First-principles data

| Formula | System | Method | Remark | Result |
|---|---|---|---|---|
| OH-terminated amorphous InGaZnO4 (6.9 OH nm⁻²) | Cl atom (bonded to Ga) of intact adsorbed GaCl3, θ = 0.86 nm⁻² | PBEsol ΔSCF on r2SCAN+rVV10 geometries | its lab check passed, but had no case like this; one small patch, and a learned potential made the glass; the surface is metastable, as it has a lower form; at best metastable, as a reacted form is lower | core-level Cl 2p3/2 binding energy (from the vacuum level of the adsorbate-free surface, calibrated to one measured line) 204.10 eV |
| methylated amorphous SiO2 (a model of SiOCH), with 2.8 Si-CH3 and 1.4 OH per nm² | reaction O-H* + RuCpEt(CO)2 → O-Ru(C5H5)(CO)2* + C2H6 (RuCpEt(CO)2 = dicarbonyl(cyclopentadienyl)(ethyl)ruthenium) at a full inhibitor layer of (dimethylamino)trimethylsilane (bound by SiMe3(NMe2) + H* → SiC3H9* + C2H7N; 0.7 per nm²), 1.45 nm² cell, gas at 10 Pa | transition-state theory on optB88-vdW//r2SCAN+rVV10 | not checked against measurements; a higher saddle may lie on the way; an unconfirmed saddle; one patch of a glass that a learned potential made; the slab may have a lower form; with estimated vibrations | log10 of the rate constant of the reaction from the adsorbed state in s⁻¹ (250 °C) -13.1 |
| loss of one H atom from adsorbed CH2CHCHCHO to the Rh(211) surface, leaving CH2CHCHCO* and H* | - | r2SCAN+rVV10//rev-vdW-DF2 | the same calculation in rev-vdW-DF2 missed its lab check; the slab's lower magnetic state isn't used | activation barrier from the adsorbed reactant 0.77 eV |
| gaseous AsH2Cl⁺ | doublet, cation of: chloroarsine | ωB97X-D3(BJ) | - | zero-point energy 0.459 eV |
| NbOI2-type NbOBr2 monolayer | at -2% strain along the metal-oxygen chain axis with the other axis held, relaxed from a polar start | r²SCAN | the same calculation in r2SCAN+rVV10 missed its lab check; it has no polar well | polar displacement of the metals along the metal-oxygen chain axis 0.016 Å |
| Si(100)-(2×1), with one OH and one H on each dimer, and every OH on the same side of the row | Al atom (bonded to 3 C, and to O of the surface) of intact adsorbed AlEt3, coverage 0.85 per nm² | PBEsol ΔSCF on r2SCAN+rVV10 geometries | its lab check passed, but had no case like this; its calibration, in a metal, may not carry over | core-level Al 2p3/2 binding energy (from the vacuum level of the adsorbate-free surface, calibrated to one measured line) 76.43 eV |
| the Ni-rich antiphase boundary on (1 1 1) with displacement vector 1/2[1 0 0] in fluorite NiSi2 | - | r2SCAN + Landauer transport | this method missed its lab check on pure metals' clean boundaries | specific resistance 0.494 fΩ m²; mean electron reflection probability 22.1 %; Landauer conductance per area 0.4470 ×10¹⁵ S/m² |
| otherwise H-covered Si(001)-2×1 with rebonded SB steps | reaction SiHCl3(g) → SiHCl2* + Cl* (dissociative adsorption) at two neighbouring rebonded atoms at a step's foot (bare Ge and bare Ge), 4.73 nm² cell | r2SCAN+rVV10 | - | Si-Ge distance at the transition state (a bond that the reaction forms) 2.86 Å; Cl-Ge distance at the transition state (a bond that the reaction forms) 2.78 Å; Si-Cl distance at the transition state (a bond that the reaction breaks) 2.13 Å; lower bound on the transition state's imaginary frequency 77 cm-1 |